Compound & Symmetry & Functional & ΔH_f [eV/atom] \\
\hline
GaCu2Se2I & P-4m2, tetragonal & r2SCAN+rVV10 & -0.41 \\
BiOF & P63mc, hexagonal & r2SCAN & -1.81 \\
LiVSe2 & P-3m1 & r2SCAN+rVV10 & -1.16 \\
Sn3Ni4Co2Ti3 & P-3m1, trigonal & r2SCAN & -0.39 \\
MoLaO4 & I41/a, tetragonal & r2SCAN & -2.87 \\
Ga4Pt2Ir2Y3 & Immm, orthorhombic & PBE & -0.91 \\
Lu3SeSF5 & P63mc, hexagonal & r2SCAN+rVV10 & -3.66 \\
La2NiCoO6 & P21/c & r2SCAN+U & -2.51 \\